DFT results

When conduction-band electrons in Ge₂P₂S₆ [#7] is calculated with HSE06 + SOC, the thermopower at 300 K for a doping level of 1e+18 cm⁻³ is -527 μV K⁻¹, the thermopower at 300 K for a doping level of 1e+19 cm⁻³ is -331 μV K⁻¹, the thermopower at 300 K for a doping level of 1e+20 cm⁻³ is -151 μV K⁻¹ and the thermopower at 300 K for a doping level of 1e+21 cm⁻³ is -32 μV K⁻¹.